CaSc₂In₉ (P4/mmm), neutral indium monovacancy (VIn) (site 2 of 4), 24-atom cell
functional: PBEsol
remark: doubtful
density of states within about 0.4 eV of the Fermi level: 0.500 states/eV per atom

In2MnZr2S6 (C2/m), (010) surface, 10.9 Å film
functional: HSE06
remark: not the ground state
calculated band gap: 1.5 eV

PbSn₃S₄ (Pm)
functional: rev-vdW-DF2
volume: 25 Å³ per atom

LiGeBiTe3 (P3m1), Sn substituting for Bi, 1 in 4
functional: r2SCAN
substitution energy: 0.3 eV

LaAg5 (F-43m)
functional: r2SCAN
lattice constant a: 7.891 Å

InAuCuBi (P3m1), (11-20)-oriented surface, 6.5 Å film
functional: HSE06
work function: 4.5 eV

SbAt₃ (R-3), nanosheet, 3 layers
functional: LDA
ionization energy: 5.7 eV

Ni₃Sn (I4/mmm), (100)-oriented surface, 3.8 Å film
functional: PET-OMat-S (machine-learned potential)
surface energy: 1.6 J/m²

NbCrN (P4/nmm), neutral nitrogen monovacancy (VN), 24-atom cell, from the pure elements
functional: OFR2
formation energy: 3.0 eV

AuAg3 (Cmcm), (001) surface, 4.7 Å film
functional: BLYP
work function: 4.5 eV

TaMoS₃Se (Cm)
functional: rVV10
formation energy: -0.9 eV per atom

LaRu₂GeN (Cmcm), neutral ruthenium monovacancy (VRu), 30-atom cell
functional: PBEsol
density of states within about 0.4 eV of the Fermi level: 0.561 states/eV per atom

IrAl₆Si₂ (P31m), platinum at the iridium position (PtIr), 1 in 6
functional: SCAN
remark: doubtful
density of states within about 0.4 eV of the Fermi level: 0.255 states/eV per atom

6R-TaS2 (R3m)
functional: TM
density of states within about 0.4 eV of the Fermi level: 0.519 states/eV per atom

Nb₅Ru (P4/mmm), (110)-oriented surface, 4.5 Å film
functional: r2SCAN
density of states within about 0.2 eV of the Fermi level: 1.158 states/eV per atom

TaWMo2 (P4/mmm), neutral Ta vacancy, 32-atom cell, from the pure elements
functional: MACE-MPA-0 (machine-learned potential)
formation energy: 4.1 eV

GaAl₂Sb₃ (P2), indium at the gallium position (InGa), 1 in 4
functional: PET-OMAD-S (machine-learned potential)
substitution energy: 0.1 eV

Y₅AuSe₄ (I4/m)
functional: r2SCAN
density of states within about 0.2 eV of the Fermi level: 0.309 states/eV per atom

Sc2CuSe (P21/m), Te substituting for Se, 1 in 8
functional: BEEF-vdW
density of states within about 0.4 eV of the Fermi level: 0.796 states/eV per atom

Ag₄Cu (Cmcm), (100)-oriented surface, 7.9 Å film
functional: HSE06
remark: doubtful
density of states within about 0.2 eV of the Fermi level: 0.207 states/eV per atom

NaSnF₂Cl (P2₁/m), neutral chlorine monovacancy (VCl), 30-atom cell, from the pure elements
functional: PBEsol
formation energy: 3.4 eV

Tl₂LiAgIBrCl₂ (Pmm2)
functional: r2SCAN
remark: doubtful: the cell and its end members may not have kept one structure
energy of mixing from Tl2LiAgBr2Cl2 and Tl2LiAgI2Cl2 in the Pmm2 structure: -4.716 meV/atom

LuHCl (R-3m)
functional: rVV10
density of states within about 0.2 eV of the Fermi level: 0.147 states/eV per atom

TaSn₃S₆Se₂ (Pm)
functional: HISS
density of states within about 0.4 eV of the Fermi level: 0.118 states/eV per atom

Hf₂TaMoSi₂ (Pmc2₁), (010)-oriented surface, 16.5 Å film
functional: PBEsol
surface energy: 2.8 J/m²

ordered W₀.₇₅Mo₀.₂₅ (I4/mmm), (100)-oriented surface, 4.5 Å film
functional: r2SCAN
mean distance to the nearest neighbour: 2.573 Å
distance between the film's outermost nuclei: 2.143 Å
shortest distance between two atoms: 2.564 Å

LaPd₂Al₃ (P6/mmm), indium at the aluminum position (InAl), 5.56% In
functional: PBEsol
density of states within about 0.4 eV of the Fermi level: 0.486 states/eV per atom

Ba₂RuO₂Se₂ (C2/m)
functional: HSE06
remark: doubtful: it includes the strain energy of another functional's geometry
formation energy: -1.8 eV per atom

La₄YSn₃ (I4/mcm), (101)-oriented surface, 11.1 Å film
functional: HISS
density of states within about 0.2 eV of the Fermi level: 0.745 states/eV per atom

TiRh₂ (Pnma), (100)-oriented surface, 10.5 Å film
functional: r2SCAN+SOC
remark: doubtful: it includes the strain energy of another functional's geometry
surface energy: 2.6 J/m²

Hf₂RuGe₂ (P4/mbm)
functional: LDA
density of states within about 0.4 eV of the Fermi level: 0.404 states/eV per atom

V₅Ru₂ (C2/m)
functional: HSE06
density of states within about 0.2 eV of the Fermi level: 0.449 states/eV per atom